First-principles data

gamma-Fe2WO6 by DFT (r2SCAN) => formation energy -1.94 eV per atom
Sc4Hf3O12 (R3) by hybrid DFT (HSE06) => calculated least direct gap 6.08 eV